{"compound": "triclinic AlCu₂S₂Se₂Tl", "space_group": "P1", "method": "SevenNet-l3i5 (machine-learned potential)", "Voigt–Reuss–Hill shear modulus [GPa]": 19.53, "VRH Young's modulus [GPa]": 53.06, "highest zone-center phonon frequency of the computed cell [cm^-1]": 394.6, "formation energy referenced to the I4̄ phases of Cu₂TlAlSe₄ and Cu₂TlAlS₄ [meV per atom]": -0.747, "Hill-averaged Poisson ratio": 0.359, "speed of sound (longitudinal, polycrystalline) [km s⁻¹]": 4.057}
{"compound": "orthorhombic Al₂CoY", "space_group": "Cmcm", "system": "+1% [100] uniaxial strain", "method": "hybrid DFT (HSE06)", "calculated E_gap [eV]": 0.00}
{"compound": "delafossite copper indium oxide", "space_group": "R3̄m", "system": "shear strain of +2.4% between the [112̄0] and [11̄00] directions", "method": "DFT (LDA)", "minimum optical phonon frequency ω_min at the Γ point (imaginary modes negative) [cm^-1]": 123.9}
{"compound": "cubic FeGaHfIr", "space_group": "F4̄3m", "method": "DFT (r2SCAN)", "ρ [g/cc]": 14.18, "⟨d_NN⟩ [Å]": 2.663, "cell parameter a [Å]": 6.149, "average Ga-site bond length (8 nearest neighbors) [Å]": 2.663}
{"compound": "cubic MgSe₄Zn₃", "space_group": "P4̄3m", "method": "DFT (LDA)", "K_0 [GPa]": 65}
{"compound": "tetragonal CuLaO", "space_group": "P4/nmm", "method": "DFT (PBEsol)", "atomic volume [Å³ per atom]": 19.2}
{"compound": "hexagonal CN₄Ti₂V₃", "space_group": "P6̄m2", "method": "DFT (PBEsol)", "atomic volume [Å³ per atom]": 9.0}
{"compound": "monoclinic C₂Sc₂W", "space_group": "C2/c", "method": "DFT (PBEsol)", "remark": "without LO-TO splitting", "highest optical phonon frequency at Γ [cm^-1]": 740}